Calculated properties

ZrO₂ in the antipolar orthorhombic phase, space group Pbca (No. 61), film constrained in plane to the (001) net of the polar phase, biaxially strained by +2%, in its own energetically favored orientation by r2SCAN+rVV10 (remark: not checked against measurements) → shortest edge of the pseudocubic cell 4.951 Å, middle edge of the pseudocubic cell 5.162 Å, longest edge of the pseudocubic cell 5.376 Å